Calculated properties

## V_O in a-Sn-Zn-O (Sn:Zn = 2:1), site-averaged
r²SCAN results
remark: a learned potential made the glass; probably too shallow; leaves out levels buried in the valence band, so may be too shallow; some of its traps are shallow in r2SCAN, and may ionise in a larger cell
filled KS defect level referenced to the conduction-band minimum, charge 0: -0.46 eV

## interstitial H in amorphous In-Hf-Zn oxide (In:Hf:Zn = 3:1:2), mean over sites
r²SCAN results
remark: a learned potential made the glass; not checked against measurements; leaves out levels buried in the valence band, so may be too shallow; some of its traps are shallow in r2SCAN, and may ionise in a larger cell
εKS − ε_CBM for the occupied defect state, charge -1, hydroxyl with two trapped electrons beside it: -0.55 eV

## single hydrogen atom at an oxygen vacancy site in amorphous In-Ga-Sn oxide, cation ratio In:Ga:Sn = 4:1:1, site-averaged
r²SCAN results
remark: a learned potential made the glass; not checked against measurements; leaves out levels buried in the valence band, so may be too shallow; some of its traps are shallow in r2SCAN, and may ionise in a larger cell
filled KS defect level referenced to the conduction-band minimum, charge -1: -0.15 eV

## interstitial H in amorphous In-Ga-Mg oxide (In:Ga:Mg = 1:1:1), mean over sites
HSE06 (relaxed in HSE06) results
remark: a learned potential made the glass; not checked against measurements; leaves out levels buried in the valence band, so may be too shallow; some of its traps are shallow in r2SCAN, and may ionise in a larger cell
εKS − ε_CBM for the occupied defect state, charge -1, hydroxyl with two trapped electrons beside it: -1.42 eV

## H interstitial in amorphous In-Sb-O (In:Sb = 5:1), site-averaged
DD-PBE0 results
remark: a learned potential made the glass; not checked against measurements; leaves out levels buried in the valence band, so may be too shallow; some of its traps are shallow in r2SCAN, and may ionise in a larger cell
εKS − ε_CBM for the occupied defect state, charge -1, hydroxyl with two trapped electrons beside it: -1.37 eV

## V_O in a-In-Nb-O (In:Nb = 5:1), site-averaged
r²SCAN results
remark: a learned potential made the glass; probably too shallow; leaves out levels buried in the valence band, so may be too shallow; some of its traps are shallow in r2SCAN, and may ionise in a larger cell
filled KS defect level referenced to the conduction-band minimum, charge 0: -0.76 eV